Simulation summary

Zn at the coincidence interface of Ru(0001) with O-terminated α-quartz SiO2(0001) (most stable site, one solute atom per 0.82 nm², matched at 13:4 surface cells, rotated by 13.9°, SiO2 strained by -0.9% and -0.9%) was studied in r2SCAN (remark: an idealized interface, with no sites tried inside the SiO2), where its shortest Zn-O distance from the solute equals 1.86 Å, its Bader charge of the Zn solute equals 1.35 e and its Voronoi volume of the Zn solute equals 11.4 Å³.